{"formula": "the reactant complex of the gas-phase abstraction InCl3 + SiH3 → InCl2 + SiH3Cl", "case": "doublet", "xc": "ωB97X-D3(BJ)", "relative entropy at 298 K and 1 bar (vs. separated reactants) [J/(mol K)]": -119.7, "internuclear distance R(In–Si) of the additional bond between the two reactant fragments [angstrom]": 2.81, "Mayer bond order (MBO) of the additional In–Si bond linking the reactants": 0.38, "Hirshfeld group charge Q of the atoms originating from the first reactant [e]": -0.22, "summed atomic spin populations Σρ_spin of the reactant 1 fragment": 0.39}
{"formula": "bare (111)-oriented Al", "case": "band of the antisymmetric Hf-Cl stretch of Cl bonded to Hf (2 modes per cell) at the reacting site after the step HfCl4 → HfCl3* + Cl*, 1.1 nm² cell", "xc": "rev-vdW-DF2", "remark": "such values missed their lab check in r2SCAN+rVV10; the product may have lower forms", "harmonic band position averaged over modes with intensities as weights [1/cm]": 347}
{"formula": "AlN (wurtzite), Li content 4.17% and Ti content 8.33% of cation sites", "case": "stress-free, one quasi-random Al42Ti4Li2N48 cell, single domain", "xc": "DFT-HSE06", "remark": "not checked against measurements", "C11 [GPa]": 367, "C12 [GPa]": 136, "C13 [GPa]": 115, "C33 [GPa]": 323, "C44 [GPa]": 113}
{"formula": "amorphous SiO2 with 4.1 OH groups/nm²", "case": "surface O atom (bonded to Si, and to Mo of the adsorbate; 0.4 Å below the adsorbate-free surface's top heavy atom) beside the adsorbed product of the step O-H* + O-Mo(NtBu)2(NMe2)* → (O)2Mo(NtBu)2* + HNMe2 (earlier: Mo(NtBu)2(NMe2)2 binds at O-H and loses NMe2 as HNMe2), coverage 0.69 per nm²", "xc": "r2SCAN on r2SCAN+rVV10 geometries", "remark": "one small patch, and a learned potential made the glass; the surface is metastable, as it has a lower form; the product may have lower forms", "net Bader charge of the oxygen atom in the ground state [e]": -1.41, "QTAIM charge of O in the presence of the core hole, including the hole's charge [e]": -0.82}
{"formula": "amorphous silicon oxycarbide with 9% C and no H (modelled as Si42C10O64)", "case": "reaction Si-O + NH3 → Si-NH2 + H-O of one molecule with one Si-O bond, at one 1.61 Å bond picked as typical, with the attacked Si bonded to 4 O, and the leaving O to 2 Si at an angle of 129° to the bond", "xc": "r2SCAN+rVV10", "remark": "barely checked against measurements; the glass is a bond-switching model; probably about 0.2 eV too low, to judge by coupled cluster on molecules; the attacked bond doesn't fully break", "relative TS energy ΔE_TS (w.r.t. the gas-phase reactant and guest-free glass) [eV]": 1.68, "transition-state energy above the molecule's lowest state beside the bond [eV]": 2.13}
{"formula": "an interstitial O2 molecule in amorphous Ga-Zn oxide (Ga:Zn = 1:5)", "case": "at a site beside a void where it rests at charge 0 as a triplet O2 molecule, with O bonded to no metal, and O bonded to Zn at 2.46 Å", "xc": "DFT-HSE06", "remark": "a learned potential made the glass; not checked against measurements, and a related check on crystals missed; one site in one model; includes a lasting rearrangement of the glass", "correlation energy U [eV]": 0.57}
{"formula": "gas-phase electron-impact dissociative ionization Co(CO)2(NO)(OH2) + e⁻ → NO⁺ + Co(CO)2(OH2) + 2e⁻", "xc": "ωB97M-V//ωB97X-D3(BJ)", "remark": "not checked against measurements; far from the other functionals; spin-contaminated", "0 K thermochemical threshold energy [eV]": 11.08}
{"formula": "amorphous indium gallium zinc oxide with an atomic ratio of In:Ga:Zn = 4:1:1", "case": "O atom (bonded to 4 In; 2.90 Å from the defect) at an O vacancy (charge 0; the missing O was bonded to 3 In and 1 Zn; nearest metals Zn at 1.9 Å, In at 2.0 Å, In at 2.1 Å, In at 2.3 Å and In at 3.7 Å)", "xc": "HSE06 on r2SCAN geometries", "remark": "such values missed their lab check; a learned potential made the glass; it may ionize in a larger cell", "¹⁷O quadrupole coupling constant (C_Q) [MHz]": 1.12}
{"formula": "3C-SiC", "sg": "F-43m", "case": "Ca on Si's site, charge +1, 3 unpaired electrons, no free-carrier scattering, 1e20 defects/cm³", "xc": "PBEsol (partly with r2SCAN force constants) + T-matrix and Boltzmann transport", "remark": "the same calculation in r2SCAN missed its lab check on dopants that give free carriers; leaves out scattering by the defect's spin or reorientation; may not be converged in the phonon mesh; from a small supercell, whose images affect the defect strongly", "lattice thermal conductivity at 300 K with defect scattering from the mass difference only [W m⁻¹ K⁻¹]": 407}
{"formula": "gaseous MoO", "case": "name: molybdenum monoxide", "xc": "PBE0-D3(BJ)//ωB97X-D3(BJ)", "remark": "not checked against measurements", "vertical IP [eV]": 7.73, "vertical electron affinity (VEA) [eV]": 0.91}
{"formula": "Si0.5Ge0.5(100)-(2×1) surface with one H on each dimer atom, after F has replaced 6.5 H per nm²", "case": "removal of one surface atom as SiF3(g), 1.23 nm² cell", "xc": "HSE06//r2SCAN+rVV10", "remark": "not checked against measurements; a rebuilt layer, which a real surface needn't reach; an upper bound; one random arrangement of the alloy", "minimum removal energy over the sites sampled, any ligands coming from the surface [eV]": 2.62}
{"formula": "c-boron phosphide", "case": "interstitial Ru atom", "xc": "DD-RSH-CAM", "remark": "a lower state may be missing; a charge may not be stable; this method missed its lab check", "highest stable defect charge state [e]": 2}
{"formula": "gas-phase reaction MoF6 → MoF5 + F", "xc": "ωB97M-V//PBE0-D3(BJ)", "Δ_rH(298 K) [kJ mol⁻¹]": 346.9}
{"formula": "polar orthorhombic (Pca21) ZrO2 with Ti on 3.12% of the cation sites", "case": "stress-free, one quasi-random Zr31TiO64 cell", "xc": "r2SCAN+rVV10", "remark": "not checked against measurements", "cell length a [angstrom]": 5.267, "b-axis length [angstrom]": 5.050, "lattice constant c [angstrom]": 5.075}
{"formula": "CO-precovered Rh(111) (9.9 CO per nm²) with adsorbed HCO", "case": "1.01 nm² cell", "xc": "rev-vdW-DF2", "nearest surface Rh distance from adsorbate C [angstrom]": 2.11, "nearest surface Rh distance from adsorbate O [angstrom]": 2.07, "internal C-H bond length of the adsorbate [angstrom]": 1.11, "internal C-O bond length of the adsorbate [angstrom]": 1.28}
{"formula": "β-Ga2O3 (C2/m) with Ge on 8.33% of the Ga sites (3.2×10²¹ cm⁻³)", "case": "periodic array of neutral dopants, site beside 4 O, at the undoped r2SCAN lattice, site symmetry m, no spin-orbit coupling", "xc": "LAK on r2SCAN geometries", "remark": "not checked against measurements; another form is close in energy, and other methods may prefer it", "E_F relative to the CB edge (undoped host, rigid bands, equal number of added electrons) [eV]": 1.880, "density of states at the Fermi energy for a rigid-band model of the pristine host with equal electron density [per eV per cm³]": 3.6e+21}
{"formula": "missing O atom near the interface of amorphous SiO2 with amorphous InGaZnO4, atomistic model 2", "case": "5.7 Å into the amorphous SiO2 from interface 2, at a site bonded to 2 Si", "xc": "DFT-r2SCAN", "remark": "one site in one model; one charge is only metastable; the same calculation in HSE06 missed its lab check", "Fermi level above the amorphous InGaZnO4 VBM at which charge states +2 and 0 have equal formation energy [eV]": 1.75}
{"formula": "splitting of Al(CH3)3* into Al(CH3)2* and CH3* on the aluminum-terminated (001) face of theta-CuAl2 already bearing 1.6 acetylacetonate groups per square nanometer", "case": "1.83 nm² cell, acac: acetylacetonate", "xc": "RPBE//rev-vdW-DF2", "remark": "it binds differently on the clean surface; the clean surface's cell may differ in width", "coverage-induced shift of the transition-state energy from its clean-surface value, both relative to the gas phase [eV]": 0.33}
{"formula": "zinc-blende AlAs", "sg": "F-43m", "case": "As on Al's site, in its lowest form at each charge", "xc": "DD-r2SCAN", "remark": "not checked against measurements", "charge-state transition level (0/+) referenced to the VBM [eV]": 1.21, "pressure derivative of the (+1/0) level position above the valence-band maximum [meV/GPa]": 22, "d[E_C − ε(+1/0)]/dP [meV/GPa]": -40}
{"formula": "wurtzite GaN with Li on 8.33% of the cation sites and Si on 16.7% of the cation sites", "case": "stress-free, one quasi-random Ga36Si8Li4N48 cell", "xc": "DFT (LDA)", "remark": "not checked against measurements", "cell length a [angstrom]": 3.113, "lattice constant c [angstrom]": 5.073}
{"formula": "SiHN(CH3)2* → SiN(CH3)2* + H* on C49 TiSi2(021) (Si-terminated, a < c < b setting)", "xc": "rev-vdW-DF2", "remark": "not checked against measurements", "reaction energy for separately adsorbed reactants and products [eV]": -0.32}
{"formula": "gaseous TiF4(OH2)", "case": "name: aquatetrafluorotitanium", "xc": "ωB97M-V//ωB97X-D3(BJ)", "energy change of the anion on relaxation from the neutral geometry (anion consists of weakly bound fragments) [eV]": -1.32}
{"formula": "KNbO3 (perovskite)", "case": "(001) film at -3% biaxial strain, space group P4mm", "xc": "r2SCAN+rVV10", "remark": "not checked against measurements", "mean K–X distance (X = bonded atom) [angstrom]": 2.798, "minimum bond length around K [angstrom]": 2.739, "effective co-ordination number of potassium": 11.4, "largest K displacement magnitude u_max from ideal positions [angstrom]": 0.17, "mean Nb–X distance (X = bonded atom) [angstrom]": 1.935, "minimum bond length around Nb [angstrom]": 1.833}
{"formula": "the gas-phase ion-pair formation e⁻ + CoClBr2 → CoClBr⁺ + Br⁻ + e⁻", "xc": "CCSD(T)//ωB97X-D3(BJ)", "remark": "not checked against measurements; some of this molecule's thresholds have a large triples correction", "0 K thermochemical threshold energy [eV]": 8.58}